{"formula": "As2OS2", "sg": "P4/nmm", "case": "(113) surface", "xc": "r2SCAN+rVV10", "surface energy γ [J m⁻²]": 0.15}
{"formula": "Hf₅Al₃N", "sg": "P6₃/mcm", "case": "(213̄0) surface plane", "xc": "r²SCAN", "surface energy γ [J m⁻²]": 2.16}